Crystal, Case, Theory, Remark, Isotropic ⁹¹Zr hyperfine coupling a [MHz]
baddeleyite (zirconium dioxide), "sulfur-on-oxygen substitution (S_O), charge -1, spin 1/2, on the O site with 3 Zr at a mean 2.09 Å, about C1 symmetry, nucleus: Zr with 7 O at 2.07 to 2.28 Å, 3.17 Å from the atom with the most spin", PBEsol on HSE06 geometries, "hardly checked against measurements for such a metal; much of the isotropic part may be the PAW potential's error; the isotropic part is numerically unsure by about 3 MHz; the orbital term is left out, and may be large; the isotropic part lacks core polarization", 22.4